Simulation summary

1. gas-phase reaction Mo(NEtMe)5 → Mo(NHMe)(NEtMe)4 + C2H4: ωB97M-V//PBE0-D3(BJ) (remark: not checked against measurements) enthalpy of reaction at 298 K 65.2 kJ mol⁻¹, G(products) − G(reactants) at 298 K and 1 bar 18 kJ mol⁻¹, G(products) − G(reactants) at 500 K and 1 bar -16 kJ mol⁻¹, G(products) − G(reactants) at 700 K and 1 bar -49 kJ mol⁻¹
2. the gas-phase reaction cyclo[C(CH2CH3)(SiH3)CHCHCHCH] → cyclo[C(CHCH3)CHCHCHCH] + SiH4: ωB97M-V//PBE0-D3(BJ) (remark: not checked against measurements) enthalpy of reaction at 298 K 103.4 kJ mol⁻¹
3. gas-phase oxidative addition IrCp + SiH4 → IrH(SiH3)Cp: PW6B95-D3(BJ)//ωB97X-D3(BJ) (remark: the same calculation in ωB97M-V missed its lab check on transition metals' reaction enthalpies; strong spin-orbit coupling is left out) ΔH$_{rxn}$ at 298 K -294.0 kJ mol⁻¹
4. ligand redistribution ScCl$_{3}$(g) + Al(C$_{2}$H$_{5}$)$_{3}$(g) → Sc(C$_{2}$H$_{5}$)Cl$_{2}$(g) + Al(C$_{2}$H$_{5}$)$_{2}$Cl(g): ωB97M-V//ωB97X-D3(BJ) (remark: not checked against measurements) ΔH$_{rxn}$ at 298 K 19.7 kJ mol⁻¹, Gibbs free energy of reaction at 100 °C and 1 bar 13.6 kJ mol⁻¹, Gibbs free energy of reaction at 200 °C and 1 bar 11.8 kJ mol⁻¹, Gibbs free energy of reaction at 300 °C and 1 bar 9.9 kJ mol⁻¹, Gibbs free energy of reaction at 400 °C and 1 bar 8.0 kJ mol⁻¹
5. gas-phase abstraction Ru(C2H5)Cp(CO)2 + CH3 → Ru(C2H4)Cp(CO)2 + CH4: PBE0-D3(BJ)//ωB97X-D3(BJ) (remark: the same calculation in ωB97M-V missed its lab check on transition metals' reaction enthalpies) ΔH$_{rxn}$ at 298 K -58.7 kJ mol⁻¹
6. the gas-phase reaction AsH2(NCO) → AsH + HNCO: CCSD(T)//PBE0-D3(BJ) (remark: not checked against measurements) enthalpy of reaction at 298 K 131.3 kJ mol⁻¹
7. the gas-phase reaction SiH4 + H2O → SiH3(OH) + H2: ωB97M(2)//PBE0-D3(BJ) enthalpy of reaction at 298 K -67.7 kJ mol⁻¹
8. the gas-phase addition WOF4 + SiH4 → WH(SiH3O)F4: r2SCAN-D4//ωB97X-D3(BJ) (remark: not checked against measurements) ΔH$_{rxn}$ at 298 K 12.9 kJ mol⁻¹
9. gas-phase reaction Al(dmap)I2 → AlI2 + dmap, dmap: 1-dimethylamino-2-propoxide: PBE0-D3(BJ) (remark: not checked against measurements) enthalpy of reaction at 298 K 545.7 kJ mol⁻¹, entropy change of the reaction at 298 K and 1 bar 221 J/(mol K)
10. gas-phase ligand exchange Pt(CH3)2(cod) + AlH3 → PtH(CH3)(cod) + AlH2(CH3), cod: 1,5-cyclooctadiene: PBE0-D3(BJ)//ωB97X-D3(BJ) (remark: not checked against measurements) ΔH$_{rxn}$ at 298 K -40.8 kJ mol⁻¹
11. homogeneous gas-phase protolytic reaction between CuCl and CH$_{3}$OH producing Cu(CH$_{3}$O) and HCl: r2SCAN-D4//ωB97X-D3(BJ) (remark: the same calculation in ωB97M-V missed its lab check on transition metals' reaction enthalpies) ΔH$_{rxn}$ at 298 K 115.1 kJ mol⁻¹
12. the gas-phase abstraction Si(CH3)4 + OH → Si(CH2)(CH3)3 + H2O: ωB97M-V//ωB97X-D3(BJ) ΔH$_{rxn}$ at 298 K -64.8 kJ mol⁻¹, Gibbs free energy of reaction at 100 °C and 1 bar -78.7 kJ mol⁻¹, Gibbs free energy of reaction at 200 °C and 1 bar -82.2 kJ mol⁻¹, Gibbs free energy of reaction at 300 °C and 1 bar -85.6 kJ mol⁻¹, Gibbs free energy of reaction at 400 °C and 1 bar -88.9 kJ mol⁻¹